## InGaZnO₄ in a low-density amorphous state at 4.75 g/cm³, O atom (bonded to 1 In and 2 Ga; 3.46 Å from the defect) at an O vacancy holding one H (charge -1; as H on metal; the missing O was bonded to 2 In and 1 Ga; nearest metals Ga at 1.7 Å, In at 2.6 Å, Ga at 3.2 Å, Zn at 3.3 Å and In at 3.5 Å)
DFT (r2SCAN) results
remark: not checked against measurements; a learned potential made the glass; it may ionize in a larger cell; metals trap two of the electrons, and in HSE06 such forms are almost never as stable as charge +1; without the cell's charged background, about 0.2 eV higher per unit of positive charge; with the core hole its sign may differ
initial-state O 1s binding-energy shift (relative to its element's mean in the defect-free film): -0.68 eV
initial-state O 1s binding-energy shift (relative to the same atom without the defect): -0.75 eV

## a-In–Ga–Zn–O with cation ratio In:Ga:Zn = 3:1:1, O atom (bonded to 2 In and 2 Zn; to 1 In and 3 Zn without the defect; 1.76 Å from the defect) at an O vacancy (charge +2; the missing O was bonded to 2 In and 2 Zn; nearest metals In at 2.0 Å, Zn at 2.3 Å, Zn at 2.3 Å, In at 3.0 Å and Zn at 3.4 Å)
DFT (r2SCAN) results
remark: not checked against measurements; a learned potential made the glass; includes a lasting rearrangement of the glass; without the cell's charged background, about 0.2 eV higher per unit of positive charge; with the core hole its sign may differ
initial-state O 1s binding-energy shift (relative to its element's mean in the defect-free film): 0.17 eV
initial-state O 1s binding-energy shift (relative to the same atom without the defect): 0.22 eV

## a-In–Ga–Zn–O with cation ratio In:Ga:Zn = 3:1:2, O atom (bonded to 1 In and 2 Zn; 3.08 Å from the defect) at an O vacancy holding two H (charge +2; as one H on metal and a hydroxyl; the missing O was bonded to 1 In, 1 Ga and 2 Zn; nearest metals Zn at 1.7 Å, Ga at 2.0 Å, Zn at 2.1 Å, In at 3.0 Å and Ga at 3.4 Å)
DFT (r2SCAN) results
remark: not checked against measurements; a learned potential made the glass; includes a lasting rearrangement of the glass; without the cell's charged background, about 0.2 eV higher per unit of positive charge; with the core hole its sign may differ
initial-state O 1s binding-energy shift (relative to its element's mean in the defect-free film): -0.70 eV
initial-state O 1s binding-energy shift (relative to the same atom without the defect): -0.05 eV

## non-crystalline Ga-Zn oxide of metal composition Ga:Zn = 1:5, O atom (bonded to 4 Zn; 3.33 Å from the defect) at interstitial H (charge -1; as H on metal; nearest metals Zn at 1.7 Å, Zn at 1.8 Å, Zn at 2.6 Å, Zn at 3.3 Å and Zn at 3.3 Å)
DFT (r2SCAN) results
remark: not checked against measurements; a learned potential made the glass; usually not the lowest form at this charge; without the cell's charged background, about 0.2 eV higher per unit of positive charge; with the core hole its sign may differ
initial-state O 1s binding-energy shift (relative to its element's mean in the defect-free film): 0.43 eV
initial-state O 1s binding-energy shift (relative to the same atom without the defect): 0.02 eV

## a-In–Ga–Zn–O with cation ratio In:Ga:Zn = 1:2:1, O atom (bonded to 1 In, 1 Ga and 1 Zn; 2.86 Å from the defect) at an O vacancy (charge 0; the missing O was bonded to 3 Ga; nearest metals Ga at 1.6 Å, Ga at 1.8 Å, Ga at 2.4 Å, Zn at 2.7 Å and Ga at 3.5 Å)
DFT (r2SCAN) results
remark: not checked against measurements; a learned potential made the glass; with the core hole its sign may differ
initial-state O 1s binding-energy shift (relative to its element's mean in the defect-free film): -0.60 eV
initial-state O 1s binding-energy shift (relative to the same atom without the defect): 0.11 eV

## a-In–Ga–Zn–O with cation ratio In:Ga:Zn = 4:2:3, O atom (bonded to 2 In, 1 Ga and 1 Zn; 2.76 Å from the defect) at interstitial H (charge +1; as a hydroxyl; nearest metals Zn at 2.2 Å, Zn at 2.6 Å, In at 2.6 Å, In at 2.7 Å and In at 2.8 Å)
DFT (r2SCAN) results
remark: not checked against measurements; a learned potential made the glass; without the cell's charged background, about 0.2 eV higher per unit of positive charge; with the core hole its sign may differ
initial-state O 1s binding-energy shift (relative to its element's mean in the defect-free film): -0.32 eV
initial-state O 1s binding-energy shift (relative to the same atom without the defect): -0.05 eV

## non-crystalline In-Zn oxide of metal composition In:Zn = 1:2, O atom (bonded to 4 In; 3.31 Å from the defect) at interstitial H (charge -1; as H on metal; nearest metals Zn at 1.6 Å, In at 2.3 Å, In at 2.5 Å, Zn at 2.8 Å and In at 3.1 Å)
DFT (r2SCAN) results
remark: not checked against measurements; a learned potential made the glass; the structure isn't a minimum in HSE06; usually not the lowest form at this charge; includes a lasting rearrangement of the glass; without the cell's charged background, about 0.2 eV higher per unit of positive charge; with the core hole its sign may differ
initial-state O 1s binding-energy shift (relative to its element's mean in the defect-free film): -0.24 eV
initial-state O 1s binding-energy shift (relative to the same atom without the defect): 0.20 eV

## a-In–Ga–Zn–O with cation ratio In:Ga:Zn = 5:1:3, O atom (bonded to 3 In; 3.81 Å from the defect) at an O vacancy holding two H (charge 0; as two H on metals; the missing O was bonded to 3 In and 1 Zn; nearest metals In at 1.9 Å, In at 2.5 Å, In at 2.5 Å, Zn at 2.6 Å and In at 3.6 Å)
DFT (r2SCAN) results
remark: not checked against measurements; a learned potential made the glass; with the core hole its sign may differ
initial-state O 1s binding-energy shift (relative to its element's mean in the defect-free film): -0.63 eV
initial-state O 1s binding-energy shift (relative to the same atom without the defect): -0.11 eV

## a-In–Ga–Zn–O with cation ratio In:Ga:Zn = 2:1:2, O atom (of a hydroxyl; neighbours Zn at 1.96 Å (which has 3 O), Ga at 1.96 Å (5 O), Zn at 2.24 Å (5 O); H at 1.004 Å; 1.0 Å from the defect) at interstitial H (charge -1; as a hydroxyl; nearest metals Ga at 2.4 Å, Zn at 2.4 Å, Zn at 2.6 Å, Zn at 2.7 Å and Zn at 2.9 Å)
DFT (r2SCAN) results
remark: not checked against measurements; a learned potential made the glass; metals trap two of the electrons, and in HSE06 such forms are almost never as stable as charge +1; includes a lasting rearrangement of the glass; without the cell's charged background, about 0.2 eV higher per unit of positive charge; with the core hole its sign may differ
initial-state O 1s binding-energy shift (relative to its element's mean in the defect-free film): 0.12 eV
initial-state O 1s binding-energy shift (relative to the same atom without the defect): 0.16 eV

## a-In–Ga–Zn–O with cation ratio In:Ga:Zn = 1:1:4, interstitial H (charge -1)
DFT (r2SCAN) results
remark: not checked against measurements; a learned potential made the glass; without the cell's charged background, about 0.2 eV higher per unit of positive charge; with the core hole its sign may differ; some sites include a lasting rearrangement of the glass; most sites probably have a lower form
initial-state O 1s binding-energy shift (averaged over the O within 4 Å of the defect, relative to the same atoms without it, mean over 16 sites): -0.08 eV
initial-state O 1s binding-energy shift (averaged over the O within 4 Å of the defect, relative to the same atoms without it, lowest of 16 sites): -0.20 eV
initial-state O 1s binding-energy shift (averaged over the O within 4 Å of the defect, relative to the same atoms without it, highest of 16 sites): 0.10 eV

## amorphous In-Ga-Zn oxide (In:Ga:Zn = 2:1:1), O atom (bonded to 4 In; 2.61 Å from the defect) at an O vacancy holding one H (charge -1; as H on metal; the missing O was bonded to 3 In and 1 Ga; nearest metals In at 1.8 Å, In at 2.4 Å, Ga at 2.6 Å, In at 3.5 Å and In at 3.6 Å)
DFT (r2SCAN) results
remark: not checked against measurements; a learned potential made the glass; it may ionize in a larger cell; metals trap two of the electrons, and in HSE06 such forms are almost never as stable as charge +1; includes a lasting rearrangement of the glass; without the cell's charged background, about 0.2 eV higher per unit of positive charge; with the core hole its sign may differ
initial-state O 1s binding-energy shift (relative to its element's mean in the defect-free film): 0.00 eV
initial-state O 1s binding-energy shift (relative to the same atom without the defect): -0.40 eV

## non-crystalline In-Zn oxide of metal composition In:Zn = 1:5, O atom (bonded to 1 In and 3 Zn; 3.36 Å from the defect) at an O vacancy (charge +2; the missing O was bonded to 3 In and 2 Zn; nearest metals In at 2.5 Å, In at 2.5 Å, Zn at 2.5 Å, In at 2.6 Å and Zn at 2.7 Å)
DFT (r2SCAN) results
remark: not checked against measurements; a learned potential made the glass; without the cell's charged background, about 0.2 eV higher per unit of positive charge; with the core hole its sign may differ
initial-state O 1s binding-energy shift (relative to its element's mean in the defect-free film): -0.27 eV
initial-state O 1s binding-energy shift (relative to the same atom without the defect): 0.12 eV